ordered Mo₀.₇₅W₀.₂₅Se₂, atomically thin sheet
functional: WC
remark: doubtful: it includes the strain energy of another functional's geometry
energy of mixing from MoSe2 and WSe2 as such sheets: -0.949 meV/atom